DFT results

crystal; system; functional; remark; Hill bulk modulus, BH [GPa]; isotropic aggregate shear modulus, (GV + GR)/2 [GPa]
HfO2 with the monoclinic P21/c structure and dual cation substitution by La (3.12%) and V (3.12%); stress-free, one quasi-random Hf30LaVO64 cell; r2SCAN+rVV10; not checked against measurements; 162; 91
polar Pca2₁ HfO2 with cation-site fractions of 6.25% Ba and 12.5% Ta; stress-free, one quasi-random Hf26Ta4Ba2O64 cell; DFT-r2SCAN; not checked against measurements; 173; 97
polar Pca2₁ ZrO2 with cation-site fractions of 3.12% Al and 3.12% V; stress-free, one quasi-random Zr30AlVO64 cell; DFT-r2SCAN; not checked against measurements; 183; 90
polar Pca2₁ HfO2 with cation-site fractions of 3.12% Mg and 6.25% Ta; stress-free, one quasi-random Hf29Ta2MgO64 cell; r2SCAN+rVV10; not checked against measurements; 222; 118
P21/c monoclinic phase of Hf0.25Zr0.75O2 with Ga dopants at 6.25% of cation sites and charge-neutralizing O vacancies at 1.56% of sites; stress-free, one quasi-random Zr23Hf7Ga2O63 cell; r2SCAN+rVV10; not checked against measurements; 178; 86
Al,H-codoped polar orthorhombic ZrO2 (Pca2₁) with Al on 3.12% of cation sites and H on 1.56% of anion sites; stress-free, one quasi-random Zr31AlO63H cell; DFT (LDA); not checked against measurements; 218; 107
Hf0.5Zr0.5O2 with the monoclinic P21/c structure and dual cation substitution by Y (9.38%) and V (9.38%); stress-free, one quasi-random Hf13Zr13Y3V3O64 cell; r2SCAN+rVV10; not checked against measurements; 187; 79
polar orthorhombic (Pca21) HfO2 with Sc on 3.12% of the cation sites and P on 3.12% of the cation sites; stress-free, one quasi-random Hf30ScPO64 cell; DFT-HSE06; not checked against measurements; 197; 103